Computed values

According to r²SCAN+rVV10, a shorted capacitor of polar (Pca21) Hf0.5Zr0.5O2 (001) between Ni(110) electrodes (8 cation planes thick, ordered alloy, fcc Ni strained to fit the film, abrupt single-domain model, polarization counted from cubic fluorite) (remark: the same calculation in HSE06 missed its lab check) has a p-type Schottky barrier with polarisation pointing towards the interface of 1.94 eV.